1. Sr2IrCuO6 in I4/m: SevenNet-0 (machine-learned potential) (remark: not the ground state; doubtful: it relaxed to a cell whose proportions differ from the given one's by over 8%; without LO-TO splitting) ω_max(Γ) 586 cm-1
2. Mn₃Co₄Ga in I4/mmm: DFT (PBEsol) (remark: without LO-TO splitting) ω_max(Γ) 310 cm-1
3. KNaPdS₂ in Cmc2₁: DFT (PBEsol) (remark: without LO-TO splitting) ω_max(Γ) 333 cm-1
4. BaAu2InBi in I-4m2: PET-OMat-S (machine-learned potential) (remark: without LO-TO splitting) ω_max(Γ) 112 cm-1
5. V₁₀Co in C2/m: SevenNet-l3i5 (machine-learned potential) (remark: without LO-TO splitting) ω_max(Γ) 245 cm-1
6. ordered GaTe₀.₂₅S₀.₇₅ in Cm: rVV10 (remark: without LO-TO splitting) ω_max(Γ) 325 cm-1
7. Y₄SnC₂Bi in P6̄m2: MACE-MPA-0 (machine-learned potential) (remark: without LO-TO splitting) ω_max(Γ) 335 cm-1
8. YHfIr₂ in P4/mmm: vdW-DF2 (remark: without LO-TO splitting) ω_max(Γ) 170 cm-1
9. HfTi3C2As2 in P3m1: DFT (PBEsol) (remark: without LO-TO splitting) ω_max(Γ) 594 cm-1
10. Ag₂PbMnCl₆ in R3̄: PET-OMat-S (machine-learned potential) (remark: without LO-TO splitting) ω_max(Γ) 230 cm-1
11. stannite Ag₂CdGeSe₄: PET-OMAD-S (machine-learned potential) (remark: without LO-TO splitting) ω_max(Γ) 259 cm-1
12. BaYPd₂Ga₂ in P3̄m1: DFT (PBEsol) (remark: without LO-TO splitting) ω_max(Γ) 193 cm-1
13. ordered In₀.₄Al₀.₆P₀.₂As₀.₈ in Cm: MACE-MPA-0 (machine-learned potential) (remark: without LO-TO splitting) ω_max(Γ) 393 cm-1
14. half-Heusler ZrPdGe in F-43m: MACE-MPA-0+D3(BJ) (machine-learned potential) (remark: without LO-TO splitting) ω_max(Γ) 216 cm-1
15. Ti₄NbN₄ in I4/m: PET-OMat-S (machine-learned potential) (remark: without LO-TO splitting) ω_max(Γ) 607 cm-1
16. Pt₆Cu₅Sb in Immm: DFT (PBEsol) (remark: without LO-TO splitting) ω_max(Γ) 224 cm-1
17. ScZrRuFe in F4̄3m: DFT (PBEsol) (remark: without LO-TO splitting) ω_max(Γ) 262 cm-1
18. ScSbSe in P4/nmm: PET-OMat-S (machine-learned potential) (remark: without LO-TO splitting) ω_max(Γ) 230 cm-1
19. MAX-phase Zr₂GaC: DFT (PBEsol) (remark: without LO-TO splitting) ω_max(Γ) 584 cm-1
20. Rb₂CaBr₄ in C2/m: DFT-LDA (remark: without LO-TO splitting) ω_max(Γ) 221 cm-1
21. Mg₄Rh₂PtAu in R3̄m: MACE-MPA-0 (machine-learned potential) (remark: without LO-TO splitting) ω_max(Γ) 284 cm-1
22. VRh₂ in Pnma: DFT (PBEsol) (remark: without LO-TO splitting) ω_max(Γ) 261 cm-1
23. MnPdTe₄ in C2/m: MACE-MPA-0 (machine-learned potential) (remark: without LO-TO splitting) ω_max(Γ) 200 cm-1
24. Sr₄AuGa in P4/mmm: PET-OMat-S (machine-learned potential) (remark: without LO-TO splitting) ω_max(Γ) 113 cm-1